## LuMoO4Cl [P-1], (010) surface, 11.9 Å film
r2SCAN results
ionization potential: 8.35 eV

## Mg2LaZn2Sn2 [R-3m], (11-20) surface, 9.4 Å film
HSE06 results
remark: doubtful: it includes the strain energy of another functional's geometry
surface energy: 0.65 J/m2

## FrK2NbO4(100) slab [I-42m, #121], 16.2 Å slab
HISS results
electron affinity: 1.87 eV

## Rb2CdF4 [I4/mmm, #139]
LDA (VWN) results
hole mass (harmonic mean over directions): 0.996 m_e